Computed values

We ran PET-OMat-S+D3(BJ) (machine-learned potential) on CsKCd2As2 (space group P-3m1) (remark: without LO-TO splitting) and found that its highest-frequency Γ mode without LO–TO splitting is 189 cm^-1.
We ran r²SCAN on Al3AsGaP3 (space group Pmm2) (remark: without LO-TO splitting) and found that its highest-frequency Γ mode without LO–TO splitting is 465 cm^-1.
When CaLaYZn (space group I4/mmm) is calculated with GGA-PBEsol (remark: without LO-TO splitting), the highest-frequency Γ mode without LO–TO splitting is 175 cm^-1.
We ran r²SCAN on CuHg2Te4Tl (space group Cm) (remark: without LO-TO splitting) and found that its highest-frequency Γ mode without LO–TO splitting is 154 cm^-1.